Calculated properties

DFT (r2SCAN) run on Pd2InS3 (P-3m1, no. 164) finished: free-carrier plasma energy without interband screening = 2.72 eV, lowest principal unscreened plasma frequency = 2.02 eV, energy of the lowest plasmon mode = 17.71 eV, solar absorptance of an opaque sample = 50 %, daylight transmission at 10 nm thickness = 31 %, energy width ΔE of the hyperbolic window = 0.00 eV
DFT (r2SCAN) run on Fe3Rh2 (I4/mmm, no. 139) finished: free-carrier plasma energy without interband screening = 5.67 eV, lowest principal unscreened plasma frequency = 5.52 eV, energy of the lowest plasmon mode = 8.69 eV, solar absorptance of an opaque sample = 40 %, daylight transmission at 10 nm thickness = 17 %, energy width ΔE of the hyperbolic window = 0.00 eV
DFT (r2SCAN) run on Ti2SiN (P63/mmc) finished: free-carrier plasma energy without interband screening = 4.94 eV, lowest principal unscreened plasma frequency = 2.64 eV, energy of the lowest plasmon mode = 16.32 eV, solar absorptance of an opaque sample = 42 %, daylight transmission at 10 nm thickness = 22 %, energy width ΔE of the hyperbolic window = 0.00 eV
DFT (r2SCAN) run on Y2FeRh2Ir2B4 (Fmmm, no. 69) finished: free-carrier plasma energy without interband screening = 2.88 eV, lowest principal unscreened plasma frequency = 2.80 eV, energy of the lowest plasmon mode = 17.75 eV, solar absorptance of an opaque sample = 47 %, daylight transmission at 10 nm thickness = 23 %, energy width ΔE of the hyperbolic window = 0.00 eV
r2SCAN+rVV10 run on BiScS2 (P2/c, no. 13) finished: free-carrier plasma energy without interband screening = 4.19 eV, lowest principal unscreened plasma frequency = 0.79 eV, energy of the lowest plasmon mode = 7.40 eV, solar absorptance of an opaque sample = 55 %, daylight transmission at 10 nm thickness = 38 %, energy width ΔE of the hyperbolic window = 1.16 eV
DFT (r2SCAN) run on LaMoRuP2 (I-4m2, no. 119) finished: free-carrier plasma energy without interband screening = 3.58 eV, lowest principal unscreened plasma frequency = 3.12 eV, energy of the lowest plasmon mode = 16.78 eV, solar absorptance of an opaque sample = 49 %, daylight transmission at 10 nm thickness = 27 %, energy width ΔE of the hyperbolic window = 0.00 eV
DFT (r2SCAN) run on Sc4Pd15Sn (P4/mmm, no. 123) finished: free-carrier plasma energy without interband screening = 3.64 eV, lowest principal unscreened plasma frequency = 3.03 eV, energy of the lowest plasmon mode = 9.02 eV, solar absorptance of an opaque sample = 44 %, daylight transmission at 10 nm thickness = 13 %, energy width ΔE of the hyperbolic window = 0.00 eV
DFT (r2SCAN) run on MnPtCu2 (P4/mmm, no. 123) finished: free-carrier plasma energy without interband screening = 5.56 eV, lowest principal unscreened plasma frequency = 5.45 eV, plasmonic quality factor −ε1/ε2 at 633 nm = 0.22, solar absorptance of an opaque sample = 36 %, daylight transmission at 10 nm thickness = 17 %, energy width ΔE of the hyperbolic window = 0.00 eV
DFT (r2SCAN) run on SrAuAl4Ge2 (R-3m) finished: free-carrier plasma energy without interband screening = 3.35 eV, lowest principal unscreened plasma frequency = 2.64 eV, energy of the lowest plasmon mode = 13.97 eV, solar absorptance of an opaque sample = 56 %, daylight transmission at 10 nm thickness = 29 %, energy width ΔE of the hyperbolic window = 0.00 eV
r2SCAN+rVV10 run on Y4GaGeTe2 (P2/m, no. 10) finished: free-carrier plasma energy without interband screening = 2.44 eV, lowest principal unscreened plasma frequency = 1.68 eV, energy of the lowest plasmon mode = 15.02 eV, solar absorptance of an opaque sample = 59 %, daylight transmission at 10 nm thickness = 46 %, energy width ΔE of the hyperbolic window = 0.00 eV
DFT (r2SCAN) run on Zr6PdP2 (P-62m, no. 189) finished: free-carrier plasma energy without interband screening = 3.22 eV, lowest principal unscreened plasma frequency = 2.47 eV, energy of the lowest plasmon mode = 17.83 eV, plasmonic quality factor −ε1/ε2 at 633 nm = 0.00, solar absorptance of an opaque sample = 41 %, daylight transmission at 10 nm thickness = 21 %
DFT (r2SCAN) run on Sr2RhPdN (P4/mmm, no. 123) finished: free-carrier plasma energy without interband screening = 4.07 eV, lowest principal unscreened plasma frequency = 1.42 eV, energy of the lowest plasmon mode = 4.69 eV, width of the transparent window on the high-energy side of the plasmon = 0.00 eV, solar absorptance of an opaque sample = 45 %, daylight transmission at 10 nm thickness = 34 %
DFT (r2SCAN) run on Ca3Mg7Ir4 (C2/m, no. 12) finished: free-carrier plasma energy without interband screening = 2.90 eV, lowest principal unscreened plasma frequency = 2.68 eV, energy of the lowest plasmon mode = 9.67 eV, plasmonic quality factor −ε1/ε2 at 633 nm = 0.24, solar absorptance of an opaque sample = 39 %, daylight transmission at 10 nm thickness = 25 %
DFT (r2SCAN) run on Ag2Au6In (C2/m, no. 12) finished: free-carrier plasma energy without interband screening = 7.46 eV, lowest principal unscreened plasma frequency = 6.83 eV, plasmonic quality factor −ε1/ε2 at 633 nm = 3.1, solar absorptance of an opaque sample = 19 %, daylight transmission at 10 nm thickness = 49 %, energy width ΔE of the hyperbolic window = 0.00 eV
DFT (r2SCAN) run on CaSc3S4 (Cmmm, no. 65) finished: free-carrier plasma energy without interband screening = 4.82 eV, lowest principal unscreened plasma frequency = 4.68 eV, energy of the lowest plasmon mode = 2.41 eV, width of the transparent window on the high-energy side of the plasmon = 0.98 eV, plasmonic quality factor −ε1/ε2 at 633 nm = 1.7, solar absorptance of an opaque sample = 37 %
DFT (r2SCAN) run on MgGa2Al (Pnma, no. 62) finished: free-carrier plasma energy without interband screening = 5.37 eV, lowest principal unscreened plasma frequency = 3.59 eV, energy of the lowest plasmon mode = 14.07 eV, plasmonic quality factor −ε1/ε2 at 633 nm = 0.65, solar absorptance of an opaque sample = 22 %, daylight transmission at 10 nm thickness = 8 %